Computed values

zinc blende Si0.5Ge0.5 (F-43m), P(Ge)-Sb(Si), an ordered alloy, charge +1, spin 1/2, about C3v symmetry, nucleus: Ge with 4 Si at 2.39 to 2.40 Å, 8.19 Å from the atom with the most spin, mean of 3 alike by PBEsol on HSE06 geometries (remark: the isotropic part lacks core polarization) → a_iso(⁷³Ge) -13.7 MHz, anisotropic ⁷³Ge hyperfine coupling constant b (A∥ = a + 2b) -0.48 MHz
amorphous indium gallium oxide with an atomic In:Ga ratio of 3:1, O atom (bonded to 3 In and 1 Ga; 2.44 Å from the defect) at an O vacancy holding two H (charge 0; as two H on metals; the missing O was bonded to 3 In and 1 Ga; nearest metals Ga at 2.1 Å, In at 2.2 Å, In at 2.2 Å, In at 2.3 Å and In at 3.6 Å) by HSE06 on r²SCAN geometries (remark: such values missed their lab check; a learned potential made the glass) → oxygen-17 quadrupolar coupling C_Q 2.07 MHz
amorphous gallium zinc oxide with an atomic Ga:Zn ratio of 1:2, O atom (bonded to 2 Ga and 1 Zn; 3.41 Å from the defect) at an O vacancy (charge +2; the missing O was bonded to 1 Ga and 2 Zn; nearest metals Zn at 1.9 Å, Ga at 2.2 Å, Zn at 2.6 Å, Ga at 3.2 Å and Ga at 3.9 Å) by HSE06 on r²SCAN geometries (remark: such values missed their lab check; a learned potential made the glass; includes a lasting rearrangement of the glass) → oxygen-17 quadrupolar coupling C_Q 5.04 MHz
aqueous [WO3(C2H3NO2)]²⁻ ion, distorted trigonal bipyramidal, singlet, ligand bound by 1 O on N and 1 carbonyl O; ligand, in any protonation state: acetohydroxamate by ωB97M-V/SMD//B3LYP-D4 with no outer waters → intrinsic atomic orbital (IAO) charge of the W atom 1.98 e, intrinsic atomic orbital charge on the acetohydroxamate ligand -1.23 e, IAO atomic charge averaged over the oxo O atoms -0.92 e
Nb substituting for one Cu atom in the first layer of the Cu(100) surface by r²SCAN+rVV10 on rescaled rev-vdW-DF2 geometries (remark: the same calculation in rev-vdW-DF2 missed its lab check on pure metals) → energy to replace one copper atom with niobium using the elemental solids as reservoirs 1.80 eV, impurity segregation energy, E(this site) − E(same site type 5.4 Å deep) 0.56 eV
gaseous AlOCl2, name: dichlorooxoaluminium by G0W0@ωB97X-D3(BJ)//ωB97X-D3(BJ) (remark: not checked against measurements) → BE of occupied level 13 (levels counted from the highest, degeneracies grouped) 16.1 eV, BE of occupied level 14 (levels counted from the highest, degeneracies grouped) 25.8 eV, BE of occupied level 15 (levels counted from the highest, degeneracies grouped) 29.0 eV, BE of occupied level 16 (levels counted from the highest, degeneracies grouped) 31.1 eV
monoclinic ZrO2 (P21/c), Ir on Zr's site, charge +2, spin 3/2, about C1 symmetry, nucleus: Zr with 7 O at 2.03 to 2.42 Å, 3.4 Å from the atom with the most spin by r²SCAN on HSE06 geometries (remark: hardly checked against measurements for such a metal; the isotropic part is numerically unsure by about 3 MHz; the isotropic part lacks core polarization; in a test radical the isotropic part was over 25% off the all-electron value) → ⁹¹Zr isotropic hyperfine coupling constant -4.26 MHz
gaseous Ru(CH3C(O)CHC(CH2)O)(acac)2, acac: acetylacetonate by PBE0-D3(BJ)//ωB97X-D3(BJ) (remark: the singlet is spin-contaminated, so the true gap may be twice this) → ΔEST (singlet minus triplet) 4.4 kJ mol⁻¹
low-density a-InGaZnO4 (ρ = 4.75 g/cm³), Zn atom (bonded to 3 O; to 5 O without the defect; 2.73 Å from the defect) at an O vacancy holding one H (charge -1; as H on metal; the missing O was bonded to 2 In, 1 Ga and 1 Zn; nearest metals In at 1.7 Å, Ga at 2.0 Å, In at 2.4 Å, Zn at 2.7 Å and Zn at 3.4 Å) by DFT (r2SCAN) (remark: not checked against measurements; a learned potential made the glass; it may ionize in a larger cell; metals trap two of the electrons, and in HSE06 such forms are almost never as stable as charge +1; without the cell's charged background, about 0.2 eV higher per unit of positive charge; with the core hole its sign may differ) → Zn 1s XPS binding energy shift (initial-state approximation) referenced to the mean of all Zn sites in the defect-free film 0.78 eV, initial-state zinc 1s core-electron binding energy minus that of the same atom without the defect 0.53 eV
conversion of adsorbed NH2 and adsorbed oxygen into adsorbed NH and adsorbed OH on Si/Ti-terminated Ti5Si3(0001) by RPBE//rev-vdW-DF2 (remark: not checked against measurements; the program warned about an electronic state; an adsorbed atom has sunk below the surface) → ΔEr (each adsorbed species calculated separately) 0.37 eV
C (Fd-3m), S on C's site next to S on C's site, charge -2, Cs symmetry, atom: the defect's S, with 7 C and 1 S as neighbours by HSE06 at r²SCAN's lattice → Einstein frequency along the stiffest axis (all other atoms fixed, 96-site supercell, single k-point) 795 1/cm
bare Ru(0001), band of the symmetric C-H stretch of CH3 bonded to C (2 modes per cell) at the reacting site after the step ZnEt* → Zn* + Et* (earlier: ZnEt2 dissociates at its bond to Et), 1.0 nm² cell by DFT-PBEsol (remark: the product may have lower forms) → mean internuclear distance r of the bonds taking part in the stretch 1.106 Å
2-atom palladium cluster on the (111) surface of silver, lowest form found, unreacted with the surface by DFT-PBEsol (remark: the same calculation in r2SCAN+rVV10 missed its lab check) → energy gain per atom on clustering of isolated adatoms (positive if clustering is favourable) 0.23 eV, energy to remove one atom from the cluster as an isolated adatom 0.47 eV, formation energy per metal atom (reference: bulk metal) 1.24 eV, per-atom atomisation energy of the adsorbed cluster into gas-phase atoms, leaving the clean slab 3.21 eV
α-GaN, In(Ga)-Va(N), charge +3, atom: Ga with 3 N at 1.87 to 1.88 Å, 2.3 Å from the defect by r²SCAN ΔSCF (remark: such values missed their lab check, which had only other elements) → binding-energy shift of the Ga 2p photoemission peak from its position in the defect-free material 1.94 eV, initial-state Ga 2p binding-energy shift with respect to the pristine crystal 2.09 eV, ΔEB(Ga 2p) due to final-state effects (vs. the pristine host) -0.15 eV
α-cristobalite SiO2(101) surface with a single-silanol density of 4.9 nm⁻², reaction O-Ni(acac)* + H2S → O-Ni(SH)* + Hacac (co-reactant's ligand exchange; following O-H* + Ni(acac)2 → O-Ni(acac)* + Hacac; the grafted Ni is bonded to one O and one OH of the surface), 1.63 nm² cell by rev-vdW-DF2//r²SCAN+rVV10 (remark: r2SCAN+rVV10 missed its lab check on barriers) → activation barrier from the adsorbed state 0.24 eV, saddle-point energy relative to the separated reactants -0.20 eV, reverse activation energy from the adsorbed products 0.09 eV, energetic span of the reaction path, desorption included (largest rise from any state to a later one) 0.96 eV
non-crystalline In–Ga–Zn oxide with [In]:[Ga]:[Zn] = 10:1:1, In atom (bonded to 6 O; 3.37 Å from the defect) at two interstitial H from a split H2 (charge 0; as one H on metal and a hydroxyl; the metals nearest to either H are In at 1.9 Å, In at 2.0 Å, In at 2.5 Å, In at 2.6 Å and In at 2.7 Å) by LAK on r²SCAN geometries (remark: such values missed their lab check, which had only other elements; a learned potential made the glass) → quadrupole coupling constant C_Q of ¹¹⁵In -87 MHz